Calculated properties

At the r²SCAN+rVV10 level, a shorted capacitor of wurtzite ZnO (0001) between Ir(111) electrodes (8 cation planes thick, fcc Ir strained to fit the film, abrupt single-domain model, planes counted from the interface that the polarization points away from) (remark: not checked against measurements) shows an electronic density of states D(EF) in cation layer 7 of 0.014 per eV per cation and an electronic density of states D(EF) in cation layer 8 of 0.069 per eV per cation.